## La on Pt's site in free-standing monolayer 1T-PtSe2
dielectric-dependent range-separated hybrid r²SCAN results
most positive stable charge state: 1 e
most negative stable charge state: -1 e